DFT results

HSE06+D3 gives C₂BiO₃ [#12] a d_min(Bi–first shell) of 2.100 Å and a distance from bismuth to the furthest atom in its first coordination sphere of 2.405 Å.
DFT-r2SCAN predicts that La3SbBiAs [C2/c] has a d_min(Bi–first shell) of 3.252 Å and a distance from bismuth to the furthest atom in its first coordination sphere of 3.352 Å.
r²SCAN+rVV10 gives bismuth bromide (BiBr₃) [#12] a d_min(Bi–first shell) of 2.871 Å and a distance from bismuth to the furthest atom in its first coordination sphere of 2.878 Å.